Computed values

Compound; Space group; Theory; Remark; Maximum zone-center phonon frequency (no LO-TO splitting) [cm-1]
tetragonal GaPtSi; P4/nmm; DFT-PBEsol; without LO-TO splitting; 317
tetragonal MoPt₄; I4/m; DFT-PBEsol; without LO-TO splitting; 177
hexagonal Ba₂Li₂PSb; P6̄m2; DFT-PBEsol; without LO-TO splitting; 387
orthorhombic Bi₂S₂Se; Immm; DFT-PBEsol; without LO-TO splitting; 213
tetragonal WZn₃Zr₄; P4/mmm; MACE-MPA-0 (machine-learned potential); without LO-TO splitting; 181
tetragonal Al₅NiRh₂Ru₂; P4mm; PET-OMat-S (machine-learned potential); without LO-TO splitting; 378
cubic MnSe₈Ti₄; F4̄3m; DFT-PBEsol; without LO-TO splitting; 299
HgZn2Te3; Imm2; DFT (LDA); without LO-TO splitting; 194
Sc6Ru5Co; Immm; MACE-MPA-0 (machine-learned potential); without LO-TO splitting; 244
monoclinic Br₆Mn₂Pb; C2/m; SevenNet-0+D3(BJ) (machine-learned potential); without LO-TO splitting; 182
tetragonal LaRh₄Sn₆; I4̄2m; PET-OMat-S (machine-learned potential); without LO-TO splitting; 225
tetragonal N₄Ti₄V; I4/m; DFT-PBEsol; without LO-TO splitting; 674
trigonal La₂LuO₆Sc; P3m1; SevenNet-l3i5+D3(BJ) (machine-learned potential); without LO-TO splitting; 602
Mg3Y3Au2Ga; P-62m; DFT-PBEsol; without LO-TO splitting; 258
hexagonal Ir₂Ti₃Zn₃; P6̄2m; MACE-MPA-0 (machine-learned potential); without LO-TO splitting; 243
monoclinic AgNi₃Sn₃; Cm; PET-OMat-S (machine-learned potential); without LO-TO splitting; 237